Simulation summary

Crystal & Symmetry & System & Method & Calculated band gap [eV] \\
\hline
La$_3$AuAg$_3$ & Imm2 & (100) slab, 5.6 Å film & HSE06 & 0.00 \\
LaYAgCu & P4mm & - & HSE06 & 0.00 \\
Mg8TaNb3O18 & P3 & - & PBEsol & 3.73 \\
Rh$_2$Co$_5$ & R$\bar{3}$m & (11$\bar{2}$0) slab, 6.4 Å film & PBEsol & 0.00 \\